Compound	System	Functional	Remark	IE_v [eV]	Adiabatic ionisation energy [eV]	Adiabatic EA with rearrangement of the anion [eV]	Vertical electron detachment energy of the rearranged anion [eV]
gaseous ScH(tBu)2	name: bis(tert-butyl)hydridoscandium	PBE0-D3(BJ)//ωB97X-D3(BJ)	not checked against measurements	7.13	6.53	0.53	0.88